Simulation summary

r2SCAN gives the rhombohedral SiC(01-12) surface (R3m) (remark: may be polar) a surface energy of 3.45 J/m². In experiments on SiC (hexagonal, P63mc), the mean surface energy is 3 J/m².

r2SCAN gives the monoclinic La2TiVO6(21-1) surface (P21/c) a surface energy of 1.29 J/m².

r2SCAN predicts that the tetragonal LiAu7(001) surface (I4/mmm) has a surface energy of 0.90 J/m².

r2SCAN predicts that the Bi2Pt2O7 pyrochlore(110) surface (remark: may be polar) has a surface energy of 1.00 J/m².

r2SCAN gives the schafarzikite-type MgSb2O4(100) surface a surface energy of 0.50 J/m².

r2SCAN gives the hexagonal TiVMoN3(11-21) surface (P-62c) a surface energy of 3.00 J/m².

r2SCAN gives the hexagonal BaPtGa(11-22) surface (P-6m2) a surface energy of 0.65 J/m².

r2SCAN predicts that the orthorhombic KCuHfSe3(011) surface (Cmcm) has a surface energy of 0.40 J/m².